DFT results

| Formula | Case | Method | Remark | ¹⁷O quadrupolar coupling constant C_Q [MHz] |
|---|---|---|---|---|
| amorphous InGaZnO₄ with a low mass density of 5.53 g cm⁻³ | O atom (bonded to 1 In, 1 Ga and 1 Zn; 3.56 Å from the defect) at interstitial H (charge +1; as a hydroxyl; nearest metals Ga at 2.4 Å, Ga at 2.5 Å, In at 2.7 Å, Ga at 2.8 Å and In at 3.5 Å) | HSE06 on r2SCAN geometries | such values missed their lab check; a learned potential made the glass | 5.48 |